Simulation summary

In2 O5 P1 [P$\bar{1}$, no. 2], -0.5% biaxial strain in the (001) plane
functional: PBEsol
calculated VBM–CBM gap: 2.32 eV